| Formula | System | Theory | Remark | Result |
|---|---|---|---|---|
| otherwise clean Si(001)-2×1 with rebonded SB steps | reaction Br* + H* → HBr(g) (recombinative desorption) at the two atoms of the upper terrace's last dimer (Ge-Br and Ge-H), 4.73 nm² cell | RPBE//r2SCAN+rVV10 | not checked against measurements; a structure isn't fully relaxed; the steps were kept buckled, though a level form with spins is lower in some methods | overall reaction energy, products separated 1.48 eV |
| reaction Si3H8* → SiH3SiHSiH3* + H* on Si-terminated IrSi(011) (axes b < a < c) precovered with 2.5 CH2CHCH2 per nm² | in-plane cell area 1.57 nm² | rev-vdW-DF2 | not checked against measurements; it may split as it lands; the layer rearranges into a higher form than its reference, and a lower one may exist; an adsorbate has partly split | ΔE_r (each adsorbed species calculated separately) -1.44 eV |
| elementary step AlClF* → AlF* + Cl* on D0₂₃-type ZrAl3(110) with Al termination | - | optB88-vdW//rev-vdW-DF2 | this method puts whole depositions too far uphill | ΔE_r (each adsorbed species calculated separately) 0.27 eV |
| dissociation of adsorbed NH3 into adsorbed NH2 and H on Ir(111) with 1.2 preadsorbed Cp ligands per nm² | in-plane cell area 1.61 nm² | r2SCAN+rVV10//rev-vdW-DF2 | not checked against measurements | ΔE_r (each adsorbed species calculated separately) 0.19 eV |
| clean GaAs(001) with the c(4×4)β reconstruction | reaction NH3(g) → NH2* + H* (dissociative adsorption) at the two atoms of one dimer (bare As and bare As), central dimer of the block, 1.28 nm² surface cell | HSE06-D3(BJ)//r2SCAN+rVV10 | not checked against measurements; other bonds change too | reaction energy ΔE, separated reactants → product 1.58 eV |
| reaction Al(CH3)2* + RuCl2(CO)3* → Al(CH3)2Cl* + RuCl(CO)3* on the Al/Ru-terminated RuAl(110) surface | - | optB88-vdW//rev-vdW-DF2 | this method puts whole depositions too far uphill | ΔE_r (each adsorbed species calculated separately) -0.67 eV |
| AlN in the amorphous state | reaction Al-N + H2S → Al-SH + H-N of one molecule with one Al-N bond, mean of representative bonds, n = 3 | rev-vdW-DF2 on r2SCAN+rVV10 geometries | the same calculation in r2SCAN+rVV10 missed its lab check on reaction energies; a learned potential made the glass; the search is unsure in glasses with a metal; many such bonds gave no path; at some sites the attacked bond doesn't fully break | reaction energy relative to the gas-phase molecule and the pristine glass (negative = exothermic) 3.83 eV |
| the reaction Rh(acac)(CO)2* + O* → Rh(CO)2* + CH3C(O)2CHC(CH3)O* on Rh(100) | acac: acetylacetonate | rev-vdW-DF2 | this method puts whole depositions too far uphill | ΔE_r (each adsorbed species calculated separately) 0.72 eV |
| Si30C10O55H30 model of organosilicate glass (SiCOH) with a methyl-to-silicon ratio of 1:3 | reaction Si-O + H2S → Si-SH + H-O of one molecule with one Si-O bond, attack at the Si of one SiO4 unit, 1.6 Å bond taken as typical, leaving O shared by 2 Si with a bridging angle of 145° | r2SCAN+rVV10 | this method missed its lab check on reaction energies; the glass is a bond-switching model | reaction energy relative to the gas-phase molecule and the pristine glass (negative = exothermic) 1.23 eV |
| Si3H8* → SiH3SiH2* + SiH3* on acac-precovered (1.9 nm⁻²) Ni/Si-terminated NiSi(111) | 1.54 nm² cell, acac: acetylacetonate | rev-vdW-DF2 | not checked against measurements; an adsorbed state may be short-lived | ΔE_r (each adsorbed species calculated separately) -1.17 eV |
| GeSe in the amorphous state | reaction Ge-Ge + H2 → Ge-H + H-Ge of one molecule with one Ge-Ge bond, mean of representative bonds, n = 3 | rev-vdW-DF2 on r2SCAN+rVV10 geometries | the same calculation in r2SCAN+rVV10 missed its lab check on reaction energies; a learned potential made the glass; many such bonds gave no path; at some sites it includes a lasting rearrangement of the glass | reaction energy relative to the gas-phase molecule and the pristine glass (negative = exothermic) 0.65 eV |
| reaction Al(EtCp)I* → AlI* + (EtCp)* on Al-terminated Ni2Al3(10-11) | - | r2SCAN+rVV10//rev-vdW-DF2 | this method puts whole depositions too far uphill | ΔE_r (each adsorbed species calculated separately) -0.56 eV |
| dissociation of adsorbed AlH2Cl into AlHCl* and H* on Al-terminated NiAl(100) | - | rev-vdW-DF2 | this method puts whole depositions too far uphill | ΔE_r (each adsorbed species calculated separately) -0.15 eV |
| Si3H8* → SiH3SiHSiH3* + H* over RuSi(110) in the CsCl structure type, Ru/Si-terminated, carrying 6.2 CO/nm² | in-plane cell area 0.97 nm² | RPBE//rev-vdW-DF2 | not checked against measurements; it may split as it lands; an adsorbed state may be short-lived | ΔE_r (each adsorbed species calculated separately) 0.26 eV |
| the reaction Ni(acac)2* + O* → Ni(acac)* + CH3C(O)2CHC(CH3)O* on Ni(111) | acac: acetylacetonate | optB88-vdW//rev-vdW-DF2 | this method puts whole depositions too far uphill | ΔE_r (each adsorbed species calculated separately) 1.30 eV |
| (110) surface of tantalum carrying 4.9 Cl per nm² on the terrace | etch step *TaO + *Cl → TaOCl(g) (the Ta is an adatom, and takes Cl from the terrace), surface area of 1.23 nm² per cell | r2SCAN+rVV10 | not checked against measurements; other bonds change too; the open-shell product is less sure | energy of reaction with the products at infinite separation 5.75 eV; product desorption energy 5.72 eV; product desorption energy, starting from its lowest-energy adsorption mode found 5.91 eV |